crystal	system	theory	remark	⁶⁷Zn C_Q [MHz]
amorphous multicomponent oxide with In, Ga and Zn cations in a mole ratio of 2:1:3	Zn atom (bonded to 4 O; 3.72 Å from the defect) at interstitial H (charge -1; as a hydroxyl; nearest metals Zn at 2.1 Å, Zn at 2.3 Å, Zn at 2.4 Å, In at 2.5 Å and In at 2.7 Å)	LAK on r2SCAN geometries	such values missed their lab check; a learned potential made the glass; the structure isn't a minimum in HSE06; metals trap two of the electrons, and in HSE06 such forms are almost never as stable as charge +1; includes a lasting rearrangement of the glass	16.0
amorphous multicomponent oxide with In, Ga and Zn cations in a mole ratio of 5:1:6	Zn atom (bonded to 3 O and 1 H; to 4 O without the defect; 1.89 Å from the defect) at an O vacancy holding one H (charge +1; as H on metal; the missing O was bonded to 4 Zn; nearest metals Zn at 1.9 Å, Zn at 1.9 Å, Zn at 1.9 Å, Zn at 2.2 Å and Ga at 3.4 Å)	HSE06 on r2SCAN geometries	such values missed their lab check; a learned potential made the glass	25.0